DFT results

crystal & space group & case & theory & remark & result & expt. \\
\hline
W2Mo2S3Se5 & P3m1 & - & PBE+D3(BJ) & - & calculated largest spacing between adjacent energy levels near the Fermi level 0.584 eV; calculated electronic gap between occupied and empty levels 0.584 eV & - \\
LaY2LuO6 & P3m1 & Sr on the Y site (4-fold site), 1 in 6 & DFT (PBE) & doubtful & M_tot per cell 0.998 μB & - \\
InCu7O4 & C2/m & neutral In self-interstitial, 36-atom cell & r2SCAN meta-GGA & - & calculated electronic gap between occupied and empty levels 0.000 eV & - \\
W2Mo2SeTe7 & Pm & neutral W-site vacancy (next to 2 Se, 4 Te and 2 W), 24-atom cell & vdW-DF-C09 & - & density of states within about 0.4 eV of the Fermi energy 0.472 states/eV per atom & - \\
InBNP(11-20) & R3m & 10.2 Å film & DFT (PBEsol) & doubtful: it includes the strain energy of another functional's geometry & E_surf 1.0 J/m^2 & - \\
α-AlF3 & R-3c & Si substituting for Al, 1 in 8 & r2SCAN meta-GGA & - & M_tot per cell 1 μB; highest spin moment of any atom 0.428 μB & - \\
Pb3C2Ge & P3m1 & (11-20) surface, 8.0 Å film & r2SCAN meta-GGA & doubtful: the gap is so narrow that the bands may be crossed or inverted & calculated band gap E_g 0.1 eV & - \\
CoNiSi4(11-20) & R-3m & 7.5 Å film & DFT (PBE) & doubtful: it includes the strain energy of another functional's geometry & E_surf 1.4 J/m^2 & - \\
SnSi2Ge3N8 & Pm & - & PET-OMat-S+D3(BJ) (machine-learned potential) & - & G_Hill 67.15 GPa; modulus of elasticity (Hill average) 176.6 GPa; maximum zone-centre vibrational frequency of the computational cell 978.0 cm⁻¹; energy of mixing ΔE_mix (reference states: SnGe5N8 and SnSi5N8, both in space group Pm) -0.898 meV/atom; Hill-averaged Poisson ratio 0.315; empirically estimated Vickers hardness 10.14 GPa & - \\
GeSiO4 & Cmmm & (010) surface, 15.3 Å film & DFT (PBEsol) & - & calculated band gap E_g 2.3 eV & - \\
ZrVWC2 & R3m & (11-20) surface, 7.7 Å film & DFT (PBEsol) & - & density of states within about 0.2 eV of the Fermi energy 0.648 states/eV per atom & - \\
TiSiGe(001) & P2/c & 6.3 Å film & revPBE & - & density of states within about 0.2 eV of the Fermi energy 0.468 states/eV per atom & - \\
Sn2GeSi & R3m & In substituting for Sn (next to 1 Si and 3 Sn), 1 in 14 & DFT (PBE) & - & substitution energy 0.2 eV & - \\
FeCoB2(100) & I-4m2 & 7.3 Å film & r2SCAN meta-GGA & - & net magnetization 0.6 μB/atom & - \\
hexagonal gallium phosphide(11-20) & - & 9.7 Å film & DFT (PBE) & - & CBM depth below vacuum 3.9 eV & GaP (F-43m): electron affinity 4 eV (300 K) \\
YAlO3 (yttrium orthoaluminate) & Imma & Cd on the Y site, 1 in 8 & DFT (PBEsol) & - & substitution energy 8.2 eV & - \\
CeFeSi & P4/nmm & (100) surface, 4.0 Å film & DFT (PBEsol) & - & mean nearest-neighbor separation 2.178 Å; slab thickness d between the centres of the outermost atoms 2.212 Å; shortest nearest-neighbor distance 2.133 Å & - \\
ZnAlInSe4 & I-4 & - & DFT-LDA & - & hole eff. mass (directional harmonic avg.) 0.272 m_e; G_Hill 24.02 GPa; modulus of elasticity (Hill average) 60.97 GPa; C11 65.03 GPa; C12 39.60 GPa; C13 31.31 GPa & - \\
rhombohedral antimony & R-3m & - & DFT-LDA & doubtful & density of states within about 0.2 eV of the Fermi energy 0.070 states/eV per atom & - \\
NbTa2O6 & P-3m1 & - & r2SCAN meta-GGA & - & enthalpy of formation -2.6 eV atom⁻¹ & - \\
Y3C2I & P-3m1 & (11-20) surface, 3.7 Å film & DFT (PBE) & - & CBM depth below vacuum 2.0 eV & - \\
ordered Sb2Se1.5Te1.5 & Pm & nanosheet, 1 layer & r2SCAN+D3(BJ) & - & calculated band gap E_g 0.6 eV & bulk Sb2Se1.5Te1.5 (alloy): optical gap 0.09 eV (optical properties) \\
Mg2MnSe3 & C2/m & Cl on the Se site (site 2 of 2), 1 in 18 & SevenNet-l3i5 (machine-learned potential) & - & substitution energy -0.4 eV & - \\
FeNbSe4 & Cm & nanosheet, 5 layers & r2SCAN+rVV10 & doubtful: it includes the strain energy of another functional's geometry & cleaving energy 0.4 J/m^2 & - \\
NaCrO2 & C2/m & neutral Na-on-Cr antisite, 32-atom cell, from the pure elements & DFT (PBEsol) & - & energy of formation 1.6 eV & - \\
Cu2Al3(101) & I4/mmm & 5.4 Å film & DFT (PBEsol) & - & mean nearest-neighbor separation 2.486 Å; slab thickness d between the centres of the outermost atoms 4.355 Å; shortest nearest-neighbor distance 2.436 Å & - \\
pyrite-type rhodium ditelluride & - & P on the Te site, 1 in 16 & r2SCAN meta-GGA & - & substitution energy 0.1 eV & - \\
CdZnO2 & R3m & (11-20) surface, 8.4 Å film & DFT (PBEsol) & - & IP 5.7 eV & - \\
Au (gold) & Im-3m & neutral H interstitial, 32-atom cell, from the pure elements & r2SCAN+D4 & doubtful: it includes the strain energy of another functional's geometry & energy of formation 0.8 eV & - \\
In4AlGaP3As3 & Cm & - & DFT-LDA & doubtful: it includes the strain energy of another functional's geometry & enthalpy of formation -0.3 eV atom⁻¹ & - \\
In3AsSb2(11-20) & P-3m1 & 6.2 Å film & DFT (PBEsol) & - & mean nearest-neighbor separation 2.870 Å; slab thickness d between the centres of the outermost atoms 5.139 Å; shortest nearest-neighbor distance 2.725 Å & - \\
HfMoCN & P3m1 & (11-20) surface, 7.4 Å film & r2SCAN meta-GGA & - & density of states within about 0.2 eV of the Fermi energy 0.509 states/eV per atom & - \\